Calculated properties

formula  system  functional  average bond length for the stretching mode [Å]
(101) surface of α-cristobalite SiO2 with 4.9 Q³ silanols/nm²  band of the O-H stretch of weakly hydrogen-bonded OH bonded to Si (the lower in wavenumber of 2 such; 2 modes per cell) at the reacting site before the step O-H* + Mo(NtBu)2(NMe2)2 → O-Mo(NtBu)2(NMe2)* + HNMe2, 1.6 nm² cell  rev-vdW-DF2  0.981